Task: estimate the r2SCAN+rVV10//rev-vdW-DF2 result for SiF adsorbed on Si-terminated C54 TiSi2(111) with 17.6 × 10¹⁴ atoms/cm² of predeposited Si (slab area 1.36 × 10⁻¹⁴ cm² per cell) (remark: the same calculation in rev-vdW-DF2 missed its lab check on clean surfaces; the surface itself rearranges; the layer rearranges into a lower form than its reference; an adsorbed state may be short-lived; the layer has a lower arrangement that the search missed; the search may have missed a lower arrangement of the layer).
Answer: adsorption energy relative to that on the clean surface (positive = destabilized) -0.51 eV

Task: estimate the HSE06 ΔSCF on r2SCAN geometries result for an O atom (of a hydroxyl; neighbours Ga at 1.94 Å (which has 4 O), Zn at 2.06 Å (4 O), In at 2.57 Å (6 O); H at 0.970 Å; 0.97 Å from the defect) at interstitial H (charge -1; as a hydroxyl; nearest metals Ga at 2.5 Å, Zn at 2.7 Å, In at 2.8 Å, Ga at 3.4 Å and Zn at 3.6 Å) in a-In–Ga–Zn–O with cation ratio In:Ga:Zn = 1:1:4 (remark: a learned potential made the glass; metals trap two of the electrons, and in HSE06 such forms are almost never as stable as charge +1; includes a lasting rearrangement of the glass; without the cell's charged background, about 0.2 eV higher per unit of positive charge).
Answer: O 1s core-level binding energy shift relative to the O average in the defect-free film 2.37 eV